Simulation summary

WC gives monoclinic Cs2Na3LiP2 in Pm an average electron effective mass of 0.14 m0.